- Mn diffusion along the coincidence interface of Cu(111) with two sheets of graphene, supercell with 12:13 surface unit cells, rotation angle 16.1°, in-plane strains in graphene of -1.5% and -1.5%: RPBE+D4 (remark: the same calculation in r2SCAN missed its lab check; an idealized interface) migration energy of the substitutional manganese–copper vacancy complex along [-101] 0.94 eV, migration energy of the substitutional manganese–copper vacancy complex along [1-21] 0.94 eV